Relaxed structures from a DFT study of Sc on Hf's site next to interstitial H in HfZrO4 (Pc)

They can include metastable forms and reference structures, such as a clean host or a free molecule. Learned potentials proposed many of the starting structures, and made any amorphous part.

A periodic cell (HHf23O96ScZr24, charge -2), relaxed in DD-r2SCAN (20.5% exact exchange):
145
Lattice="-5.2573 -10.0683 5.0593 -5.2122 5.0342 -10.1186 5.2723 -5.0342 -10.1186" pbc="T T T"
Zr -0.101 -1.173 -17.673
O -1.414 0.025 -16.455
O -1.356 -4.852 -16.425
O -0.674 -2.225 -15.86
Hf -2.404 -6.217 -15.173
Hf 0.217 -3.876 -15.167
Hf -2.423 -1.185 -15.156
O -3.78 -5.208 -13.94
O -1.163 -4.854 -13.906
O -3.822 -0.213 -13.896
O -1.214 0.197 -13.914
O -4.474 -7.88 -13.449
O -1.887 -7.194 -13.356
O -4.52 -2.878 -13.366
O 0.718 -2.879 -13.366
O -1.898 -2.174 -13.34
Zr -5.392 -6.25 -12.693
Zr -0.126 -1.156 -12.672
Zr -2.77 -8.89 -12.63
Zr -0.121 -6.215 -12.632
Zr -2.747 -3.873 -12.635
Zr 2.493 -3.846 -12.645
Zr -2.758 1.148 -12.634
O -3.976 -10.262 -11.388
O -1.365 -9.868 -11.378
O -4.002 -5.248 -11.393
O 1.247 -5.215 -11.351
O -1.372 -4.846 -11.362
O 3.865 -4.848 -11.373
O -3.992 -0.195 -11.363
O -1.372 0.179 -11.372
O -6.214 -7.547 -11.278
O 1.924 -2.833 -10.869
O -3.356 -7.842 -10.846
O -0.695 -7.214 -10.822
O -3.317 -2.864 -10.824
O -5.928 -2.198 -10.806
O -0.676 -2.178 -10.805
O -3.299 2.166 -10.794
Hf -2.443 -11.223 -10.129
Sc -5.045 -8.871 -10.089
Hf 0.204 -8.891 -10.119
Hf -2.424 -6.208 -10.115
Hf 2.823 -6.18 -10.078
Hf -5.042 -3.903 -10.108
Hf 0.239 -3.848 -10.073
Hf -2.413 -1.183 -10.113
Hf -5.04 1.184 -10.109
Hf -7.508 -6.244 -10.043
H -5.566 -6.402 -9.599
O -3.812 -10.281 -8.858
O -1.19 -9.873 -8.876
O -3.757 -5.159 -8.852
O -3.797 -0.191 -8.853
O -6.417 0.195 -8.857
O -1.178 0.194 -8.86
O 1.49 -5.184 -8.816
O -1.149 -4.835 -8.841
O 4.109 -4.847 -8.843
O -6.529 -4.632 -8.799
O -1.918 -12.223 -8.315
O 0.715 -7.891 -8.312
O -1.904 -7.177 -8.302
O 3.345 -7.221 -8.319
O -4.526 -2.856 -8.295
O 0.75 -2.851 -8.26
O -1.9 -2.155 -8.304
O -7.191 -2.087 -8.254
O -4.53 2.149 -8.288
O -4.523 -7.95 -8.195
O -7.217 -7.16 -8.202
Zr -5.393 -6.197 -7.667
Zr -0.141 -11.241 -7.611
Zr -2.779 -8.876 -7.608
Zr 2.492 -8.893 -7.587
Zr -0.098 -6.18 -7.575
Zr -8.029 -3.845 -7.59
Zr -2.742 -3.84 -7.565
Zr -5.384 -1.183 -7.582
Zr -0.118 -1.165 -7.587
Zr -2.758 1.178 -7.587
Zr 2.607 -3.729 -7.433
O 1.236 -10.26 -6.331
O -4.014 -10.249 -6.332
O -1.366 -9.861 -6.341
O -9.25 -5.22 -6.327
O -3.996 -5.232 -6.329
O 1.218 -5.185 -6.281
O -6.624 -4.844 -6.307
O -1.386 -4.842 -6.303
O -3.997 -0.198 -6.309
O -1.379 0.189 -6.317
O -0.698 -12.252 -5.834
O 1.909 -7.89 -5.785
O -0.687 -7.197 -5.753
O -3.325 -2.859 -5.75
O -8.563 -2.85 -5.772
O -5.932 -2.182 -5.752
O -0.719 -2.178 -5.768
O -3.316 2.168 -5.761
O -3.288 -7.916 -5.721
O -5.932 -7.209 -5.745
O 1.868 -2.828 -5.653
Hf 0.181 -13.933 -5.07
Hf -2.442 -11.216 -5.124
Hf -5.055 -8.885 -5.067
Hf 0.186 -8.898 -5.07
Hf -7.66 -6.205 -5.065
Hf -2.44 -6.211 -5.058
Hf -5.063 -3.889 -5.066
Hf -2.437 -1.167 -5.057
Hf 0.16 -3.86 -5.033
O -3.811 -10.253 -3.82
O -1.202 -9.872 -3.811
O -9.047 -5.221 -3.809
O -3.824 -5.227 -3.799
O -6.437 -4.851 -3.791
O -1.221 -4.856 -3.782
O -3.818 -0.199 -3.782
O -1.205 0.191 -3.802
O -1.922 -12.236 -3.435
O -1.928 -2.165 -3.253
O -4.542 -7.916 -3.232
O -7.166 -7.193 -3.235
O -1.93 -7.198 -3.226
O -4.55 -2.881 -3.236
O 0.657 -2.914 -3.184
Zr -2.772 -8.911 -2.524
Zr -5.397 -6.218 -2.519
Zr -0.162 -6.225 -2.515
Zr -2.778 -3.854 -2.52
Zr -0.151 -1.181 -2.532
O -4.006 -10.244 -1.285
O -1.357 -9.927 -1.25
O -4.018 -5.218 -1.257
O -1.401 -4.852 -1.246
O -3.326 -7.891 -0.706
O -5.955 -7.213 -0.707
O -3.337 -2.836 -0.709
O -0.712 -2.173 -0.701
Hf -5.059 -8.921 -0.013
Hf -2.445 -6.211 0.015
O -3.854 -10.288 1.238
O -3.838 -5.202 1.247
O -4.565 -7.904 1.783

A periodic cell (HHf23O96ScZr24, charge +1, net moment 1 μB), relaxed in r2SCAN:
145
Lattice="-5.2808 -10.1022 5.078 -5.2348 5.0511 -10.1561 5.2962 -5.0511 -10.1561" pbc="T T T"
Zr -0.072 -1.161 -17.786
O -1.357 -4.862 -16.476
O -1.351 0.168 -16.49
O -3.263 -2.853 -15.929
O -0.58 -2.205 -15.936
Hf -2.416 -6.23 -15.228
Hf 0.195 -3.927 -15.196
Hf -2.409 -1.155 -15.223
O -3.796 -5.237 -13.964
O -1.174 -4.868 -13.953
O -3.789 -0.188 -13.971
O -1.16 0.193 -13.969
O -4.531 -7.927 -13.427
O -1.906 -7.215 -13.412
O -4.533 -2.878 -13.412
O 0.75 -2.913 -13.382
O -1.891 -2.174 -13.423
Zr -2.753 -8.921 -12.705
Zr -0.141 -6.271 -12.676
Zr -5.383 -6.233 -12.692
Zr -2.756 -3.87 -12.683
Zr -0.133 -1.184 -12.694
Zr -2.746 1.189 -12.688
Zr 2.467 -4.002 -12.648
O -1.309 -9.837 -11.463
O -4.003 -10.247 -11.443
O 1.261 -5.261 -11.407
O -4.013 -5.238 -11.412
O -1.376 -4.86 -11.409
O 3.891 -4.883 -11.395
O -4.006 -0.193 -11.416
O -1.369 0.182 -11.419
O -3.307 -7.907 -10.858
O -5.954 -7.249 -10.863
O -3.328 -2.861 -10.863
O 1.955 -2.878 -10.856
O -5.97 -2.196 -10.867
O -0.689 -2.193 -10.859
O -3.315 2.182 -10.861
O -0.671 -7.219 -10.835
Sc -2.385 -11.113 -10.248
Hf -5.047 -8.923 -10.152
Hf 0.213 -8.929 -10.155
Hf -5.069 -3.879 -10.156
Hf -2.426 -1.183 -10.161
Hf -5.057 1.166 -10.158
Hf -2.428 -6.219 -10.149
Hf 2.849 -6.247 -10.126
Hf 0.203 -3.872 -10.146
O -3.794 -10.322 -8.862
O -1.16 -9.916 -8.887
O -3.82 -5.238 -8.89
O 1.457 -5.24 -8.886
O -6.46 -4.858 -8.897
O -1.182 -4.851 -8.884
O 4.092 -4.852 -8.884
O -3.811 -0.196 -8.895
O -6.437 0.19 -8.88
O -1.179 0.192 -8.897
O -4.547 -7.937 -8.338
O 0.73 -7.929 -8.322
O -7.192 -7.209 -8.337
O -1.915 -7.205 -8.328
O 3.37 -7.211 -8.319
O -4.561 -2.884 -8.336
O 0.713 -2.885 -8.332
O -7.199 -2.161 -8.328
O -1.924 -2.16 -8.33
O -4.533 2.168 -8.33
O -1.997 -12.231 -8.237
H -2.759 -11.651 -8.055
Zr -2.748 1.173 -7.67
Zr -0.076 -11.234 -7.59
Zr -2.759 -8.902 -7.615
Zr 2.516 -8.907 -7.61
Zr -5.401 -6.229 -7.622
Zr -0.127 -6.227 -7.615
Zr -8.046 -3.868 -7.624
Zr -2.768 -3.871 -7.618
Zr 2.505 -3.871 -7.608
Zr -5.397 -1.186 -7.605
Zr -0.13 -1.185 -7.619
O -6.658 -4.852 -6.355
O -4.011 -10.31 -6.333
O 1.256 -10.268 -6.325
O -1.386 -9.916 -6.338
O -9.291 -5.234 -6.347
O -4.022 -5.241 -6.338
O 1.248 -5.239 -6.332
O -1.388 -4.854 -6.331
O -4.015 -0.156 -6.332
O -1.41 0.199 -6.335
O -0.687 -12.277 -5.773
O -3.328 -7.915 -5.786
O -5.965 -7.243 -5.802
O -0.689 -7.234 -5.78
O -8.603 -2.851 -5.804
O -3.341 -2.856 -5.791
O 1.929 -2.863 -5.784
O -5.962 -2.18 -5.772
O -0.7 -2.178 -5.775
O -3.352 2.271 -5.813
Hf 0.188 -13.969 -5.081
Hf -2.436 -11.283 -5.065
Hf -5.065 -8.928 -5.086
Hf 0.192 -8.913 -5.061
Hf -7.704 -6.222 -5.098
Hf -2.44 -6.222 -5.078
Hf -5.077 -3.881 -5.084
Hf 0.19 -3.876 -5.078
Hf -2.442 -1.187 -5.09
O -3.828 -10.291 -3.809
O -1.194 -9.907 -3.812
O -9.092 -5.242 -3.829
O -3.829 -5.242 -3.814
O -6.466 -4.869 -3.84
O -1.195 -4.859 -3.808
O -3.86 -0.238 -3.812
O -1.24 0.225 -3.798
O -4.568 -7.933 -3.266
O -7.194 -7.215 -3.282
O -1.936 -7.215 -3.258
O 0.694 -2.887 -3.253
O -1.941 -2.157 -3.254
O -1.936 -12.265 -3.248
O -4.575 -2.907 -3.245
Zr -5.419 -6.223 -2.552
Zr -2.789 -8.916 -2.538
Zr -0.153 -6.232 -2.534
Zr -2.781 -3.873 -2.535
Zr -0.15 -1.188 -2.536
O -4.049 -10.288 -1.26
O -1.415 -9.914 -1.259
O -1.399 -4.859 -1.252
O -4.029 -5.261 -1.249
O -3.389 -7.901 -0.699
O -6.065 -7.27 -0.728
O -3.339 -2.87 -0.701
O -0.707 -2.193 -0.7
Hf -2.463 -11.276 -0.003
Hf -5.11 -8.932 -0.007
Hf -2.456 -6.221 0.002
O -3.87 -10.284 1.258
O -3.828 -5.229 1.277
O -4.647 -7.916 1.813

A periodic cell (HHf23O96ScZr24), relaxed in r2SCAN:
145
Lattice="-5.2808 -10.1022 5.078 -5.2348 5.0511 -10.1561 5.2962 -5.0511 -10.1561" pbc="T T T"
Zr -0.099 -1.167 -17.762
O -1.356 -4.864 -16.495
O -1.358 0.177 -16.507
O -0.664 -2.191 -15.933
Hf -2.403 -6.228 -15.237
Hf 0.221 -3.878 -15.229
Hf -2.398 -1.159 -15.234
O -3.808 -5.237 -13.982
O -1.172 -4.867 -13.97
O -3.805 -0.195 -13.969
O -1.185 0.157 -13.946
O -4.542 -7.919 -13.421
O -1.908 -7.216 -13.412
O -4.546 -2.894 -13.413
O 0.717 -2.904 -13.395
O -1.91 -2.187 -13.41
Zr -5.381 -6.184 -12.801
Zr -2.77 -8.911 -12.659
Zr -0.119 -6.236 -12.695
Zr -2.751 -3.868 -12.689
Zr 2.509 -3.872 -12.695
Zr -0.124 -1.187 -12.685
Zr -2.739 1.175 -12.697
O -3.952 -10.358 -11.422
O -1.353 -9.902 -11.412
O -4.045 -5.271 -11.415
O 1.256 -5.242 -11.412
O -1.382 -4.869 -11.414
O 3.89 -4.86 -11.414
O -4.003 -0.196 -11.412
O -1.373 0.189 -11.399
O -3.322 -7.913 -10.85
O -0.671 -7.242 -10.859
O -3.321 -2.876 -10.859
O 1.949 -2.864 -10.852
O -5.958 -2.197 -10.872
O -0.693 -2.195 -10.852
O -3.318 2.188 -10.856
O -5.876 -7.218 -10.785
H -5.109 -6.745 -10.43
Hf -2.425 -11.277 -10.16
Hf 0.21 -8.938 -10.154
Hf -2.404 -6.251 -10.153
Hf 2.838 -6.228 -10.157
Hf -5.068 -3.868 -10.154
Hf 0.206 -3.879 -10.153
Hf -5.052 1.176 -10.152
Sc -5.011 -9.087 -10.099
Hf -2.428 -1.177 -10.149
O -3.809 -10.339 -8.863
O -1.185 -9.916 -8.894
O -3.822 -5.265 -8.902
O 1.45 -5.249 -8.891
O -6.448 -4.872 -8.899
O -1.179 -4.86 -8.889
O 4.079 -4.852 -8.896
O -3.815 -0.193 -8.886
O -6.444 0.186 -8.893
O -1.184 0.186 -8.883
O -1.913 -12.279 -8.325
O -4.552 -7.944 -8.288
O 0.713 -7.94 -8.33
O -7.205 -7.204 -8.317
O -1.907 -7.217 -8.33
O 3.349 -7.216 -8.341
O -4.556 -2.893 -8.341
O 0.718 -2.888 -8.33
O -7.183 -2.167 -8.338
O -1.924 -2.171 -8.327
O -4.554 2.165 -8.327
Zr -0.139 -11.278 -7.61
Zr -2.788 -8.915 -7.621
Zr 2.504 -8.915 -7.618
Zr -5.405 -6.259 -7.592
Zr -0.128 -6.229 -7.615
Zr -8.029 -3.858 -7.604
Zr -2.772 -3.883 -7.621
Zr 2.509 -3.881 -7.62
Zr -5.396 -1.181 -7.616
Zr -0.137 -1.187 -7.612
Zr -2.77 1.185 -7.605
O -4.025 -10.296 -6.319
O 1.246 -10.285 -6.34
O -1.394 -9.908 -6.345
O -9.29 -5.24 -6.334
O -4.022 -5.243 -6.335
O 1.247 -5.223 -6.337
O -6.66 -4.86 -6.33
O -1.389 -4.857 -6.339
O -4.026 -0.197 -6.334
O -1.395 0.184 -6.332
O -0.701 -12.273 -5.759
O -3.329 -7.918 -5.763
O 1.933 -7.901 -5.791
O -5.969 -7.236 -5.758
O -0.698 -7.224 -5.781
O -8.603 -2.856 -5.791
O -3.334 -2.866 -5.789
O 1.985 -2.854 -5.777
O -5.97 -2.194 -5.788
O -0.687 -2.188 -5.778
O -3.32 2.159 -5.754
Hf 0.188 -13.978 -5.08
Hf -2.456 -11.267 -5.084
Hf -5.076 -8.929 -5.067
Hf 0.195 -8.906 -5.104
Hf -7.718 -6.219 -5.068
Hf -2.445 -6.221 -5.078
Hf -5.079 -3.881 -5.076
Hf 0.197 -3.876 -5.076
Hf -2.445 -1.179 -5.078
O -3.83 -10.294 -3.796
O -1.21 -9.881 -3.841
O -9.105 -5.223 -3.813
O -3.832 -5.241 -3.813
O -6.467 -4.859 -3.81
O -1.194 -4.855 -3.818
O -3.832 -0.203 -3.811
O -1.199 0.184 -3.809
O -4.569 -2.889 -3.258
O 0.703 -2.881 -3.265
O -1.937 -2.168 -3.255
O -1.925 -12.251 -3.225
O -4.575 -7.939 -3.243
O -7.21 -7.211 -3.245
O -1.943 -7.205 -3.248
Zr -2.79 -8.908 -2.527
Zr -5.421 -6.223 -2.542
Zr -0.147 -6.231 -2.543
Zr -2.781 -3.871 -2.536
Zr -0.155 -1.188 -2.529
O -1.418 -9.95 -1.271
O -4.028 -5.249 -1.259
O -1.397 -4.862 -1.26
O -4.056 -10.284 -1.243
O -3.347 -7.921 -0.691
O -5.982 -7.236 -0.71
O -3.345 -2.867 -0.707
O -0.716 -2.19 -0.708
Hf -2.521 -11.239 0.03
Hf -5.11 -8.915 0.008
Hf -2.457 -6.221 -0.002
O -3.856 -10.28 1.277
O -3.843 -5.242 1.265
O -4.588 -7.934 1.829

A periodic cell (HHf23O96ScZr24, charge -2), relaxed in r2SCAN:
145
Lattice="-5.2808 -10.1022 5.078 -5.2348 5.0511 -10.1561 5.2962 -5.0511 -10.1561" pbc="T T T"
Zr -0.099 -1.176 -17.742
O -1.364 -4.867 -16.483
O -1.423 0.024 -16.514
O -0.676 -2.235 -15.916
Hf -2.412 -6.238 -15.232
Hf 0.22 -3.889 -15.225
Hf -2.433 -1.19 -15.214
O -3.791 -5.228 -13.992
O -1.163 -4.868 -13.957
O -1.215 0.2 -13.966
O -3.834 -0.217 -13.947
O -4.497 -7.909 -13.5
O -1.899 -7.217 -13.406
O -4.543 -2.89 -13.416
O 0.718 -2.891 -13.415
O -1.909 -2.18 -13.389
Zr -2.78 -8.92 -12.681
Zr -5.414 -6.27 -12.744
Zr -0.119 -6.236 -12.681
Zr -2.758 -3.887 -12.684
Zr 2.506 -3.858 -12.695
Zr -0.125 -1.16 -12.722
Zr -2.77 1.15 -12.683
O -3.996 -10.297 -11.426
O -1.374 -9.901 -11.417
O -4.022 -5.268 -11.433
O 1.249 -5.234 -11.389
O -1.381 -4.862 -11.4
O 3.88 -4.863 -11.412
O -4.012 -0.196 -11.402
O -1.381 0.179 -11.411
O -6.236 -7.573 -11.318
O -3.369 -7.867 -10.884
O -0.697 -7.241 -10.86
O -3.332 -2.87 -10.862
O 1.933 -2.841 -10.907
O -5.954 -2.208 -10.844
O -0.679 -2.189 -10.842
O -3.313 2.177 -10.832
Hf -2.451 -11.26 -10.17
Hf 0.207 -8.921 -10.16
Hf -2.432 -6.23 -10.155
Hf -2.422 -1.188 -10.153
Sc -5.064 -8.901 -10.13
Hf -7.534 -6.267 -10.08
Hf 2.837 -6.2 -10.118
Hf -5.062 -3.917 -10.148
Hf 0.241 -3.861 -10.112
Hf -5.061 1.189 -10.148
H -5.595 -6.427 -9.632
O -3.824 -10.32 -8.89
O -1.191 -9.904 -8.91
O -3.77 -5.18 -8.886
O 4.132 -4.86 -8.875
O -1.149 -4.849 -8.873
O -3.809 -0.194 -8.885
O -6.44 0.199 -8.889
O -1.178 0.198 -8.893
O 1.503 -5.202 -8.846
O -6.552 -4.644 -8.831
O 3.356 -7.242 -8.35
O -1.93 -12.262 -8.347
O 0.714 -7.919 -8.344
O -1.915 -7.199 -8.334
O -4.549 -2.868 -8.326
O 0.749 -2.863 -8.291
O -1.912 -2.159 -8.336
O -7.225 -2.093 -8.286
O -4.554 2.154 -8.32
O -4.545 -7.978 -8.226
O -7.251 -7.183 -8.232
Zr -5.416 -6.216 -7.696
Zr -0.14 -11.278 -7.642
Zr -2.79 -8.905 -7.639
Zr 2.505 -8.924 -7.619
Zr -0.097 -6.201 -7.606
Zr -8.064 -3.858 -7.621
Zr -2.752 -3.853 -7.595
Zr -5.406 -1.187 -7.613
Zr -0.117 -1.168 -7.618
Zr -2.77 1.182 -7.618
Zr 2.616 -3.741 -7.463
O -4.034 -10.284 -6.352
O 1.239 -10.295 -6.352
O -1.374 -9.893 -6.362
O -4.016 -5.251 -6.35
O -9.293 -5.239 -6.347
O 1.219 -5.203 -6.3
O -6.656 -4.86 -6.327
O -1.395 -4.858 -6.323
O -4.018 -0.199 -6.329
O -1.389 0.19 -6.337
O -0.701 -12.296 -5.853
O 1.918 -7.914 -5.805
O -5.959 -7.237 -5.764
O -0.69 -7.224 -5.773
O -8.6 -2.857 -5.792
O -3.339 -2.866 -5.77
O -5.959 -2.193 -5.771
O -0.721 -2.187 -5.787
O -3.331 2.179 -5.78
O -3.303 -7.939 -5.741
O 1.879 -2.835 -5.671
Hf 0.184 -13.98 -5.092
Hf -2.452 -11.253 -5.146
Hf -5.075 -8.915 -5.088
Hf 0.188 -8.928 -5.092
Hf -7.692 -6.227 -5.085
Hf -2.449 -6.232 -5.079
Hf -5.084 -3.903 -5.088
Hf 0.162 -3.872 -5.054
Hf -2.446 -1.171 -5.078
O -3.823 -10.29 -3.834
O -1.203 -9.902 -3.826
O -9.082 -5.241 -3.823
O -3.836 -5.247 -3.813
O -6.46 -4.864 -3.805
O -1.221 -4.87 -3.795
O -3.829 -0.203 -3.795
O -1.205 0.195 -3.816
O -1.937 -12.273 -3.446
O -1.939 -2.17 -3.266
O -4.565 -7.945 -3.245
O -7.201 -7.215 -3.247
O -1.943 -7.22 -3.238
O -4.574 -2.893 -3.249
O 0.658 -2.925 -3.198
Zr -2.783 -8.941 -2.535
Zr -5.419 -6.239 -2.53
Zr -0.162 -6.247 -2.526
Zr -2.79 -3.867 -2.532
Zr -0.15 -1.184 -2.545
O -4.029 -10.277 -1.287
O -1.365 -9.959 -1.251
O -4.039 -5.236 -1.258
O -1.411 -4.868 -1.247
O -3.341 -7.915 -0.707
O -5.981 -7.24 -0.708
O -3.352 -2.842 -0.709
O -0.715 -2.183 -0.702
Hf -5.081 -8.951 -0.016
Hf -2.454 -6.232 0.013
O -3.867 -10.325 1.241
O -3.851 -5.222 1.251
O -4.589 -7.932 1.789
